{"compound": "orthorhombic Pt5Cu6Zn", "space_group": "#71", "method": "PBEsol", "elastic Debye temperature [K]": 299.4}